Calculated properties

At the PBEsol level, Cu4Hf2Se5S (space group Pm) shows a unit cell dimension a of 6.285 Å, a cell length b of 3.754 Å, a cell length c of 10.26 Å, a mass density of 7.123 g/cc, an average nearest-neighbor distance of 2.387 Å and an interaxial angle β in the conventional cell of 91.24 °.

According to PET-OMAD-S (machine-learned potential), GaSnBi (space group I4mm) has a ΔE_f of 0.05 eV per atom.

According to r²SCAN, Ga4Al3NP6 (space group R3m) has a hole effective mass (harmonic mean over directions) of 0.306 mₑ.

At the HSE06 level, BaAl2SnO6 (space group P4/mmm) (remark: doubtful) shows a calculated minimum direct energy gap of 0.896 eV.

At the r²SCAN level, Li4Ta3NbO12 (space group Im-3m) shows a ΔE_f of -2.77 eV per atom.

At the r2SCAN+SOC level, Gd4PtHg2Ga (space group Pmmm) shows a magnetic moment of 3.65 μ_B/atom.

At the HSE06 level, Hf2TiCrN4 (space group Pmm2) shows a highest spin moment of any atom of 2.997 μB.

According to GFN1-xTB (tight binding), In4AlP4Sb (space group Imm2) ((001)-plane biaxial strain: +3%) has a mean atomic volume of 26.8 Å3/atom.

According to r²SCAN, Ba2NiLi3Si2 (space group P3m1) has a mean atomic volume of 22.5 Å3/atom.

According to PBEsol+SOC, L12 Ni3Sn (space group Pm-3m) ((001)-plane biaxial strain: -0.5%) (remark: doubtful: the average over energy may be far from the value at the Fermi level itself, and can even change the other way) has an average DOS within approximately ±0.2 eV of the Fermi level of 0.696 states/eV per atom.

At the r2SCAN-L level, Hf2Ga3 (space group P-1) shows a ΔE_f of -0.29 eV per atom.

According to HSE06, SrHOI (space group P6_3mc) has a ΔE_f of -1.98 eV per atom.